Simulation summary

PBEsol on rescaled r2SCAN geometries run on excess chlorine atom in a-Ti37Al27C36, before zero-point correction, for one supercell, atom in its lowest-energy position 2.45 Å, 2.48 Å and 2.57 Å from three nearby Ti atoms (remark: not checked against measurements; a site's energy may be too low, if the glass itself settled; a most stable site has a host atom moved to another place, and a lower one may have been missed; a learned potential made the glass) finished: incorporation energy per atom at the most stable site (Cl2 gas reference) = -0.56 eV
DFT-r2SCAN run on excess oxygen atom in a-MoN, averaged over structural models, ZPE neglected (remark: not checked against measurements; a most stable site has a host atom moved to another place, and a lower one may have been missed; a learned potential made the glass) finished: E_sol (most stable site, per atom, vs. triplet O2 gas) = -3.11 eV
DFT-r2SCAN run on excess hydrogen atom in a-Ta50N32O18, in one cell, at the most stable site, with nearby atoms Ta 1.94, Ta 1.97, O 2.28 Å away, without zero-point energy (remark: not checked against measurements; a learned potential made the glass) finished: incorporation energy per atom at the most stable site (H2 gas reference) = -0.52 eV
RPBE on rescaled r2SCAN geometries run on excess hydrogen atom in a-TaN, in one cell, at the most stable site, with nearby atoms Ta 1.86, Ta 1.92, N 2.23 Å away, without zero-point energy (remark: not checked against measurements; a learned potential made the glass) finished: incorporation energy per atom at the most stable site (H2 gas reference) = -0.09 eV
RPBE on rescaled r2SCAN geometries run on excess oxygen atom in a-Ru70Ta30, in one cell, at the most stable site, with nearby atoms Ta 2.05, Ta 2.08, Ru 2.11, Ta 2.27, Ru 2.35 Å away, without zero-point energy (remark: not checked against measurements; a learned potential made the glass) finished: E_sol (most stable site, per atom, vs. triplet O2 gas) = -2.31 eV
PBEsol on rescaled r2SCAN geometries run on an extra Cl atom in amorphous Ru50Ta50, mean over cells, without zero-point energy (remark: not checked against measurements; a site's energy may be too low, if the glass itself settled; a learned potential made the glass) finished: incorporation energy per atom at the most stable site (Cl2 gas reference) = 0.56 eV
DFT-r2SCAN run on an extra H atom in amorphous Ir45Ta55, in one cell, at the most stable site, with nearby atoms Ta 1.95, Ta 1.95, Ta 1.98 Å away, without zero-point energy (remark: this method missed its lab check on diffusion barriers; a learned potential made the glass) finished: incorporation energy per atom at the most stable site (H2 gas reference) = -0.57 eV
DFT-r2SCAN run on excess oxygen atom in a-TiN, averaged over structural models, ZPE neglected (remark: not checked against measurements; a most stable site has a host atom moved to another place, and a lower one may have been missed; a learned potential made the glass) finished: E_sol (most stable site, per atom, vs. triplet O2 gas) = -4.94 eV
PBEsol on rescaled r2SCAN geometries run on excess hydrogen atom in a-Ta4N5, averaged over structural models, ZPE neglected (remark: not checked against measurements; a learned potential made the glass) finished: incorporation energy per atom at the most stable site (H2 gas reference) = -0.52 eV
PBEsol on rescaled r2SCAN geometries run on excess oxygen atom in a-Ta36Si14N50, in one cell, at the most stable site, with nearby atoms Ta 2.10, Ta 2.12, Ta 2.13, N 2.36, Ta 2.42 Å away, without zero-point energy (remark: not checked against measurements; the glass itself settled at a site, which makes this unsure; a cell of the glass isn't fully settled; a learned potential made the glass) finished: E_sol (most stable site, per atom, vs. triplet O2 gas) = -3.90 eV
DFT-r2SCAN run on excess oxygen atom in a-Ti42Si8N50, averaged over structural models, ZPE neglected (remark: not checked against measurements; a learned potential made the glass) finished: E_sol (most stable site, per atom, vs. triplet O2 gas) = -4.76 eV
DFT-r2SCAN run on an extra H atom in amorphous Pd80Si20, mean over cells, without zero-point energy (remark: this method missed its lab check on diffusion barriers; a learned potential made the glass) finished: incorporation energy per atom at the most stable site (H2 gas reference) = -0.14 eV
PBEsol on rescaled r2SCAN geometries run on excess oxygen atom in a-Al60Ti40, in one cell, at the most stable site, with nearby atoms Ti 1.95, Ti 1.95, Ti 1.98, Ti 2.16, Ti 2.19 Å away, without zero-point energy (remark: not checked against measurements; a learned potential made the glass) finished: E_sol (most stable site, per atom, vs. triplet O2 gas) = -4.77 eV
DFT-r2SCAN run on excess fluorine atom in a-WSi2, before zero-point correction, for one supercell, atom in its lowest-energy position 1.64 Å, 2.47 Å and 2.76 Å from three nearby Si atoms (remark: not checked against measurements; a most stable site has a host atom moved to another place, and a lower one may have been missed; a learned potential made the glass) finished: incorporation energy per atom at the most stable site (F2 gas reference) = -2.92 eV
PBEsol on rescaled r2SCAN geometries run on excess oxygen atom in a-Ti35Al15N50, in one cell, at the most stable site, with nearby atoms Al 1.80, Al 1.89, Al 1.92, Ti 2.23 Å away, without zero-point energy (remark: not checked against measurements; a learned potential made the glass) finished: E_sol (most stable site, per atom, vs. triplet O2 gas) = -5.17 eV
PBEsol on rescaled r2SCAN geometries run on excess oxygen atom in a-Ta50Si20N30, averaged over structural models, ZPE neglected (remark: not checked against measurements; the glass itself settled at a site, which makes this unsure; a learned potential made the glass) finished: E_sol (most stable site, per atom, vs. triplet O2 gas) = -3.32 eV